Calculated properties

formula; symmetry; case; method; remark; result
BaNb2O6; Pmma; -0.8% biaxial strain in the (010) plane; GGA-PBEsol; doubtful: the result may have an error that comes from the set-up or the analysis; electron effective mass 0.60 m₀
TaTi2Se6; C2/m; -1.2% biaxial strain in the (001) plane; BEEF-vdW; -; volume per atom 24.2 Å³/atom
VSb₃Te₈; R-3m; -; r²SCAN+rVV10; -; net spin moment 0.12 μB/atom
LuNiF₅; C2/c; -; r²SCAN; -; net spin moment 0.29 μB/atom
RuNiAl; P3m1; -; PET-OMat-S (machine-learned potential); without LO-TO splitting; top zone-centre optical mode 367 1/cm
Sc₂HfPd; P4/mmm; -; MS0; -; ΔHf -0.44 eV atom⁻¹
Sc₂Ru₄GaZn; P4/mmm; -; PET-MAD-S 1.6 (machine-learned potential); -; volume per atom 14.9 Å³/atom
PbSn₂Se₃; P-3m1; -; RPA@r²SCAN; -; ΔHf -0.48 eV atom⁻¹